TaCrPt$_{6}$ (space group P4/mmm, no. 123) by DFT (r2SCAN) -> interband ε2 (3 eV) 26, interband ε2 (5 eV) 8.1
YNb$_{2}$Ir$_{2}$ (space group I4/mmm, no. 139) by DFT (r2SCAN) -> interband ε2 (3 eV) 14, interband ε2 (5 eV) 15
Sr$_{2}$Pt$_{4}$In$_{3}$Ge (space group P$\bar{4}$m2, no. 115) by DFT (r2SCAN) -> interband ε2 (3 eV) 6.8, interband ε2 (5 eV) 5.3
Y$_{5}$Te$_{6}$ (space group C2/m, no. 12) by r2SCAN+rVV10 -> interband ε2 (3 eV) 4.6, interband ε2 (5 eV) 8.4